crystal & symmetry & case & theory & result \\
\hline
PtGe & P63/mmc & on the lattice of ZrGe & TM & near-Fermi-level density of states (DOS, window half-width ≈ 0.2 eV) 0.486 states/eV per atom \\
Heusler VFe$_{2}$Al & - & +1% biaxial strain in the (001) plane, other dimensions held & GGA-PBEsol & near-Fermi-level density of states (DOS, window half-width ≈ 0.2 eV) 0.108 states/eV per atom; ΔE vs. the undeformed cell 3.879 meV per atom; direction-averaged in-plane stress σ$_{ip}$ (positive for tension) 5.526 GPa \\